According to GW (G0W0 from PBE), zirconium(IV) silicate (ZrSiO<sub>4</sub>) (Cmmm, orthorhombic) has a calculated band gap of 3.18 eV. Measurements on ZrSiO4 (body-centred tetragonal, I41/amd) find a band gap of 6.5 eV (approximate experimental value).
At the PBE0@PBE level, Pb2SbPO6 (Fm-3m) shows a calculated band gap of 3.59 eV.
According to GW (G0W0 from PBE), h-boron nitride (P6<sub>3</sub>/mmc, hexagonal) ((0001) biaxial strain, ε = +1%) has a calculated band gap of 4.97 eV. In experiments on unstrained BN (h-BN, P63/mmc), the band gap is 6.1 eV.
At the PBE0 level, Al<sub>3</sub>NP<sub>2</sub> (P3m1, trigonal) shows a calculated band gap of 1.55 eV.
According to SCAN, Cs2Au2Br3Cl3 (Fmm2) (-1.2% biaxial strain in the (100) plane) has a calculated band gap of 0.77 eV.
At the GGA-PBEsol level, Si<sub>5</sub>Ge<sub>7</sub>N<sub>16</sub> (P1, triclinic) shows a calculated band gap of 3.26 eV.
According to HSE06@PBE, GeSiN<sub>2</sub>O (Cc, monoclinic) (under uniaxial strain of +2% in the [010] direction) has a calculated band gap of 5.36 eV.
According to GW (G0W0 from PBE), InAlN<sub>2</sub> (P3m1, trigonal) has a calculated band gap of 1.51 eV. In the lab, Al0.5In0.5N (alloy, wurtzite, P63mc) shows an optical gap of 2.56 eV (film, sputtered on sapphire, degenerate n-type 10^20-10^21 cm-3, Burstein-Moss shifted).
At the GGA-PBEsol level, IrCo2Si6 (P-3m1) (at 5 GPa) shows a calculated band gap of 0.00 eV.
At the r²SCAN level, Hf<sub>2</sub>ZrNbSi<sub>4</sub> (Pmmm, orthorhombic) (at 12 GPa) shows a calculated band gap of 0.00 eV.
At the GGA-PBEsol level, SnSiO4 (Cmmm) (-0.5% biaxial strain in the (001) plane) shows a calculated band gap of 2.22 eV.
At the revTPSS level, CoFe<sub>3</sub>B<sub>4</sub> (Pm, monoclinic) shows a calculated band gap of 0.00 eV.
At the GW (G0W0 from PBE) level, zinc telluride (ZnTe) shows a calculated band gap of 1.94 eV. As measured, it has a band gap of 2.26 eV (298 K).
At the GGA-PBE level, PbZrO3 (P4mm) shows a calculated band gap of 2.19 eV.
At the HSE06+D3(BJ) level, AlB2N3 (Cmc21) shows a calculated band gap of 5.53 eV.
At the PBE0@PBE level, MgZnO<sub>2</sub> (R-3m, rhombohedral) shows a calculated band gap of 5.18 eV. In experiments on Mg0.5Zn0.5O (alloy), the band gap is 4.5 eV (film, metastable solid solution).